First-principles data

## Nb₃VB₄ (Pc)
r²SCAN+D3(BJ) results
remark: doubtful: it includes the strain energy of another functional's geometry
VB–NbB mixing energy (I41/amd endmembers as reference): 48.84 meV per atom

## KAlSeTe (I2₁2₁2₁)
r²SCAN+D3(BJ) results
remark: doubtful: it includes the strain energy of another functional's geometry
formation energy: -1.09 eV atom⁻¹

## Li₅NBr₂ (Immm), tellurium on the bromine site, 1 out of 8
PBEsol results
net spin magnetic moment per cell: 1 Bohr magnetons
max. atomic spin moment m_s: 0.206 Bohr magnetons

## L12 TiPt3 (Pm-3m), Ru substituting for Ti, 1 in 8
LDA results
electron spin polarization in an energy window around E_F: -8.63 %
net spin magnetic moment per cell: 3.384 Bohr magnetons
max. atomic spin moment m_s: 1.797 Bohr magnetons

## MgCr₃Fe₂O₈ (R3m), neutral missing oxygen atom (next to 2 Cr and 2 Fe), simulation box of 28 atoms
r2SCAN results
density of states within about 0.4 eV of the Fermi energy: 0.214 states/eV per atom
electron spin polarization in an energy window around E_F: 10.13 %
net spin magnetic moment per cell: 16.79 Bohr magnetons
max. atomic spin moment m_s: 3.726 Bohr magnetons

## AgCu₂Al₂ (P4/mbm)
HSE06 results
density of states within about 0.4 eV of the Fermi energy: 0.196 states/eV per atom

## SrLaPt₂P₂ (P3̄m1), (112̄0) surface plane, 6.2-Å-thick slab
r²SCAN+SOC results
density of states within about 0.2 eV of the Fermi energy: 0.780 states/eV per atom

## Ti₃Cu₂ (I4/mmm), (110) surface plane, 6.5-Å-thick slab
HSE06 results
calculated band gap: 0.00 eV

## Al₂InGa₃PAs₅ (R3)
r2SCAN results
cell volume per atom: 23.2 Å3/atom

## YTaO4 (Pmn21), (100) surface, 3.5 Å film
r2SCAN results
electron affinity: 1.97 eV

## USi3 (Pm-3m)
r²SCAN+rVV10 results
density of states within about 0.2 eV of the Fermi energy: 0.681 states/eV per atom
Fermi velocity averaged over the Fermi surface: 4.645 10⁵ m/s

## CdHg₂SSe₂ (Cmc2₁)
PET-OMAD-S (machine-learned potential) results
lowest optical phonon frequency at Γ (imaginary shown as negative): 20.10 cm^-1